Calculations on Pt2AuTe3 [P-3m1] with SOGGA yield a N(E) within ~0.4 eV of E_F of 0.413 states/eV per atom.

Calculations on Al(Ti) (site 2 of 2) in ZnPbTi4N2 [P-6m2, no. 187] (1 out of 16) with HSE06 hybrid DFT yield a N(E) within ~0.4 eV of E_F of 0.410 states/eV per atom.

Calculations on Ir(Rh) (next to 12 Rh) in Rh3Pd [P4/mmm, no. 123] (1 out of 24) with r2SCAN+SOC yield a N(E) within ~0.4 eV of E_F of 1.389 states/eV per atom.

With r2SCAN meta-GGA, we obtain for V(C) (q = 0) (next to 2 Cr and 4 Ti) in Ti5CrC2N4 [P1, no. 1] (24-atom supercell) a N(E) within ~0.4 eV of E_F of 0.373 states/eV per atom, a spin polarization P close to the Fermi level of -1.37 %, a net spin magnetic moment per cell of 4.422 μB and a largest on-site spin moment of 2.302 μB.

Calculations on Ir(Al) in AlB2 [P6/mmm, no. 191] (1 out of 24) with WC yield a N(E) within ~0.4 eV of E_F of 0.139 states/eV per atom.

With r2SCAN+SOC, we obtain for Sr2Ir3PtGa4 [P-4m2, no. 115] a N(E) within ~0.4 eV of E_F of 0.367 states/eV per atom.

Calculations on In(Al) (site 1 of 3) in Hf2CoAl8 [Cmmm, no. 65] (1 out of 24) with r2SCAN meta-GGA yield a N(E) within ~0.4 eV of E_F of 0.343 states/eV per atom.

Calculations on L10 VIr [P4/mmm] with GGA-PBEsol yield a N(E) within ~0.4 eV of E_F of 1.069 states/eV per atom.

Calculations on In(Ga) (q = 0) in La3In3Ga [P-1, no. 2] (28-atom supercell) with HSE06 hybrid DFT yield a N(E) within ~0.4 eV of E_F of 0.657 states/eV per atom.

With GGA-PBEsol, we obtain for PtPd9Sn2 [P4/mmm, no. 123] a N(E) within ~0.4 eV of E_F of 0.910 states/eV per atom.

Calculations on Au substituting for Pt (next to 4 Ge, 3 Pd and 3 Pt) in PdPt2NiGe2 [P3m1] (1 in 12) with TM yield a N(E) within ~0.4 eV of E_F of 0.347 states/eV per atom.

With r2SCAN+D3(BJ), we obtain for Ga7AlN5P3 [P3m1] a N(E) within ~0.4 eV of E_F of 0.040 states/eV per atom.

With optPBE-vdW, we obtain for C(i) (q = 0) in SnSi4C2Ge3 [Cm, no. 8] (30-atom supercell) a N(E) within ~0.4 eV of E_F of 0.148 states/eV per atom.

Calculations on La(i) (q = 0) in La6SnO12 [R-3, no. 148] (38-atom supercell) with r2SCAN meta-GGA yield a N(E) within ~0.4 eV of E_F of 0.749 states/eV per atom.

With GGA-PBEsol, we obtain for TaNbMo2C3 [R3m, no. 160] a N(E) within ~0.4 eV of E_F of 0.499 states/eV per atom.

With HSE06 hybrid DFT, we obtain for Y8Hf8Zn15Cd [I4mm] a N(E) within ~0.4 eV of E_F of 0.474 states/eV per atom.